Calculated properties

r²SCAN+rVV10 on rescaled r²SCAN geometries predicts that Br at an interstitial site in cubic Al (Fm-3m) (HBr and H$_{2}$ partial pressures of 1 bar each, compound formation neglected) (remark: not checked against measurements; the small cell strains the interstitial, raising its energy) has a log10 of the solubility in Br atoms per host atom (100 °C) of -76.2, a log10 of the solubility in Br atoms per host atom (400 °C) of -44.4 and a log10 of the solubility in Br atoms per host atom (800 °C) of -29.6.

RPBE on rescaled r²SCAN geometries predicts that Br at an interstitial site in cubic ScAl$_{3}$ (Pm-3m) (Br kicks out one Al and occupies its site, HBr and H$_{2}$ partial pressures of 1 bar each, neglecting compound formation) (remark: not checked against measurements) has a log10 of the solubility in Br atoms per host atom (100 °C) of -67.8, a log10 of the solubility in Br atoms per host atom (400 °C) of -39.5 and a log10 of the solubility in Br atoms per host atom (800 °C) of -26.2.